Calculated properties

crystal	symmetry	case	theory	remark	result
Mo$_5$CrV$_4$	Amm2, no. 38	-	LDA	doubtful: it includes the strain energy of another functional's geometry	energy of formation -0.08 eV per atom
Al$_4$GaP$_5$	R3m, no. 160	-	AM05	doubtful: it includes the strain energy of another functional's geometry	energy of formation -0.51 eV per atom
V$_2$Te	I4/mmm, no. 139	-	AM05	-	lowest optical phonon at the zone centre (negative if imaginary) -63.98 cm⁻¹
Pb4CdS3Se2	I4mm	-	EV93	-	computed band gap 0.58 eV
MoCuAl4	I4/mmm	-	PBEsol	-	bulk modulus 111 GPa
Sb$_4$Se$_3$	Pnma, no. 62	P = 1 GPa	rVV10	-	volume 31.0 Å³ per atom
FeBaO$_3$	Pm-3m, no. 221	(001) in-plane biaxial strain of -2.25%	HSE06	-	density of states within about 0.2 eV of the Fermi level 0.086 states/eV per atom; spin polarisation near the Fermi level 100 %; largest spin moment on one atom 3.665 μB; energy relative to the unstrained cell 11.07 meV/atom; mean in-plane stress, positive in tension -6.597 GPa
AlCa$_3$O	Pm-3m, no. 221	-	LDA	-	volume 20.9 Å³ per atom